Calculated properties

TaCo₅ in Cmmm, no. 65 by PBEsol -> density of states within about 0.4 eV of the Fermi level 1.125 states/eV per atom, spin polarisation near the Fermi level -32.70 %, largest spin moment on one atom 1.225 μB
HgSbP in P3m1, Ge substituting for Sb, 1 in 9 by MS0 -> density of states within about 0.4 eV of the Fermi level 0.300 states/eV per atom
Rh₂Pt₃ in I4/mmm, no. 139 by r2SCAN -> density of states within about 0.4 eV of the Fermi level 1.530 states/eV per atom
Hf₂Ni₉Sn in P4/mmm, no. 123, neutral point defect V_Ni (site 3 of 4), 48-atom cell by r2SCAN+rVV10 -> density of states within about 0.4 eV of the Fermi level 0.351 states/eV per atom
D022 NbAl₃ by HISS -> density of states within about 0.4 eV of the Fermi level 0.111 states/eV per atom
Mg₄IrPtAl₂ in P-6m2, no. 187, point defect Ag_Pt, 1 in 4 by OFR2 -> density of states within about 0.4 eV of the Fermi level 0.404 states/eV per atom
La₂RuAgC in P4/mmm, no. 123, point defect Mg_Ag, 1 in 6 by r2SCAN-L -> density of states within about 0.4 eV of the Fermi level 0.540 states/eV per atom
LaNiO₃ in R-3c, no. 167, point defect Ge_Ni, 1 in 8 by HSE06 -> density of states within about 0.4 eV of the Fermi level 0.177 states/eV per atom
HfZrIr4Zn2 in P4/mmm, Sc substituting for Zr, 1 in 4 by HSE06 (remark: doubtful) -> density of states within about 0.4 eV of the Fermi level 0.124 states/eV per atom
BaCu3S3 in R-3, neutral S vacancy, 28-atom cell by r2SCAN -> density of states within about 0.4 eV of the Fermi level 0.454 states/eV per atom
Ta₆MnAl₆ in R-3m, no. 166, point defect Nb_Ta (14-fold site), 1 in 24 by PBEsol (remark: not the ground state) -> density of states within about 0.4 eV of the Fermi level 0.673 states/eV per atom, spin polarisation near the Fermi level -7.79 %, net spin moment of the cell 8.417 μB, largest spin moment on one atom 1.860 μB
CaMgNi₂In₄ in Amm2, no. 38, point defect Cd_Ca, 1 in 4 by r2SCAN+rVV10 -> density of states within about 0.4 eV of the Fermi level 0.408 states/eV per atom
ScIrAu₂ in P4/mmm, no. 123, point defect Hf_Sc, 1 in 8 by r2SCAN+SOC -> density of states within about 0.4 eV of the Fermi level 0.199 states/eV per atom
Mg₂In₉Ga in P4/mmm, no. 123, neutral point defect Inᵢ, 24-atom cell by mBEEF (remark: doubtful) -> density of states within about 0.4 eV of the Fermi level 0.369 states/eV per atom
Co3CdN in Pm-3m, O substituting for N, 25% O by LDA -> density of states within about 0.4 eV of the Fermi level 1.162 states/eV per atom, spin polarisation near the Fermi level -43.64 %, net spin moment of the cell 11.84 μB, largest spin moment on one atom 1.031 μB
Y₆AuAg₅ in P2/m, no. 10, point defect Zn_Au, 1 in 4 by r2SCAN+rVV10 -> density of states within about 0.4 eV of the Fermi level 0.644 states/eV per atom
YAuAl in Pnma, no. 62 by v2-sregTM -> density of states within about 0.4 eV of the Fermi level 0.527 states/eV per atom
WMo₅C₃ in Cm, no. 8, neutral point defect V_C (next to 4 Mo and 2 W), 36-atom cell by r2SCAN+SOC -> density of states within about 0.4 eV of the Fermi level 0.472 states/eV per atom
CdPbS₂ in P4/mmm, no. 123 by SCAN+rVV10 -> density of states within about 0.4 eV of the Fermi level 0.114 states/eV per atom, energy of mixing from PbS and CdS in the Fm-3m structure 77.77 meV/atom
TiCr2 in Fd-3m, Rh substituting for Ti, 1 in 8 by r2SCAN+rVV10 -> density of states within about 0.4 eV of the Fermi level 0.801 states/eV per atom
T′-phase La₂CuO₄, point defect P_O (4-fold site), 1 in 20 by HSE06 -> density of states within about 0.4 eV of the Fermi level 0.012 states/eV per atom
Co₂PtNi₃ in C2/m, no. 12, neutral point defect Pt_Co (next to 6 Co and 6 Ni), 36-atom cell by optPBE-vdW -> density of states within about 0.4 eV of the Fermi level 1.268 states/eV per atom, spin polarisation near the Fermi level -57.46 %, net spin moment of the cell 32.54 μB, largest spin moment on one atom 1.771 μB
CaHfNi2 in P4/mmm, Cd substituting for Ca, 12.5% Cd by PBEsol -> density of states within about 0.4 eV of the Fermi level 0.618 states/eV per atom
Y₂CuSe in R-3m, no. 166, point defect Zr_Y, 1 in 14 by PBEsol -> density of states within about 0.4 eV of the Fermi level 0.675 states/eV per atom